{"formula": "C at the Σ5 (310)[001] symmetric tilt grain boundary in fcc Rh", "case": "1.09 solute atoms per nm²", "xc": "r²SCAN", "remark": "this method missed its lab check", "min. E_seg, E(most stable segregation site) − E(most stable site in bulk Rh) [eV]": -0.87}